First-principles data

Compound, Space group, System, Functional, Remark, ω_max(Γ) [cm-1]
Cd3Zn3SeTe5, P3m1, at 1.5 GPa, DFT-PBEsol, without LO-TO splitting, 224